Calculated properties

With harmonic transition-state theory on RPBE//rev-vdW-DF2, we obtain for the reaction MoO2* → MoO* + O* on Mo(321) precovered with 16.2 Si per nm² (1.11 nm² cell) (remark: the surface itself rearranges; the barrier may be far too high, as the path may not begin at the reactant's lowest pose; the saddle has no imaginary mode on a rigid slab) a base-10 logarithm of the forward reaction rate constant in s⁻¹ at 200 °C of -0.7, a base-10 logarithm of the forward reaction rate constant in s⁻¹ at 300 °C of 1.8 and a base-10 logarithm of the forward reaction rate constant in s⁻¹ at 400 °C of 3.5.

Calculations on the reaction CH2* → CH* + H* on Ru(0001) with harmonic transition-state theory on rev-vdW-DF2 (remark: this method missed its lab check on barriers) yield a base-10 logarithm of the forward reaction rate constant in s⁻¹ at 200 °C of 12.9, a base-10 logarithm of the forward reaction rate constant in s⁻¹ at 300 °C of 12.9, a base-10 logarithm of the forward reaction rate constant in s⁻¹ at 400 °C of 13.0 and a log10(k_rev/s⁻¹) at 300 °C, per site at unit coverages of 7.4.

Calculations on the reaction CHCHCHCCHCHC* → CCHCHCCHCHC* + H* on Rh(211) with harmonic transition-state theory on RPBE//rev-vdW-DF2 yield a base-10 logarithm of the forward reaction rate constant in s⁻¹ at 200 °C of 12.7, a base-10 logarithm of the forward reaction rate constant in s⁻¹ at 300 °C of 12.8, a base-10 logarithm of the forward reaction rate constant in s⁻¹ at 400 °C of 12.9 and a log10(k_rev/s⁻¹) at 300 °C, per site at unit coverages of 7.0.

Calculations on the reaction CCHCH2CHCCHCH2CO* + O* → CCHCH2CHCCCH2CO* + OH* on the Ir(111) surface with harmonic transition-state theory on r2SCAN+rVV10//rev-vdW-DF2 (remark: the same calculation in rev-vdW-DF2 missed its lab check on barriers; the barrier may be too low, as DFT didn't follow the whole path) yield a lg(k_f/s⁻¹) at 200 °C, site-normalised, unit coverages of -1.0, a lg(k_f/s⁻¹) at 300 °C, site-normalised, unit coverages of 1.6, a lg(k_f/s⁻¹) at 400 °C, site-normalised, unit coverages of 3.5 and a log10(k_rev/s⁻¹) at 300 °C, per site at unit coverages of 3.0.

With harmonic transition-state theory on RPBE//rev-vdW-DF2, we obtain for SiBr3I(ads) → SiBr2I(ads) + Br(ads) on TiSi(210) (Si termination, b < c < a setting) (remark: it probably has a faster way to split; no saddle, as the path falls straight to the products) a base-10 logarithm of the forward reaction rate constant in s⁻¹ at 200 °C of 11.2, a base-10 logarithm of the forward reaction rate constant in s⁻¹ at 300 °C of 11.5, a base-10 logarithm of the forward reaction rate constant in s⁻¹ at 400 °C of 11.7, a log10(k_rev/s⁻¹) at 300 °C, per site at unit coverages of -2.2 and a log10 of the reactive sticking probability at 300 °C of -6.5.

With harmonic transition-state theory on r2SCAN+rVV10//rev-vdW-DF2, we obtain for the surface step Al(Me-amd)(C2H5)2(ads) → Al(Me-amd)(C2H5)(ads) + C2H5(ads) on the Al/Rh termination of RhAl(110) (Me-amd: N,N'-dimethylacetamidinate) (remark: the same calculation in rev-vdW-DF2 missed its lab check on barriers) a base-10 logarithm of the forward reaction rate constant in s⁻¹ at 200 °C of 10.4, a base-10 logarithm of the forward reaction rate constant in s⁻¹ at 300 °C of 10.9, a base-10 logarithm of the forward reaction rate constant in s⁻¹ at 400 °C of 11.2, a log10(k_rev/s⁻¹) at 300 °C, per site at unit coverages of 7.2 and a log10 of the reactive sticking probability at 300 °C of 0.0.

With harmonic transition-state theory on r2SCAN+rVV10//rev-vdW-DF2, we obtain for H transfer to the surface (H2O* → OH* + H*) on the Si-terminated (112) slab of tetragonal MoSi2 with a preadsorbed O layer of 7.3 atoms nm⁻² (in-plane cell area 1.24 nm²) (remark: the same calculation in rev-vdW-DF2 missed its lab check on clean surfaces' barriers; the surface itself rearranges; the layer rearranges into a lower form than its reference; the layer has a lower arrangement that the search missed; the barrier may be too high, as the path starts above the reactants' lowest state; counts from the reactant's rearranged layer; the top may be too high, as its layer is in a higher form than the reactant's; may include a further rebuilding of the surface) a base-10 logarithm of the forward reaction rate constant in s⁻¹ at 200 °C of 4.0, a base-10 logarithm of the forward reaction rate constant in s⁻¹ at 300 °C of 5.7, a base-10 logarithm of the forward reaction rate constant in s⁻¹ at 400 °C of 6.8 and a log10(k_rev/s⁻¹) at 300 °C, per site at unit coverages of -9.3.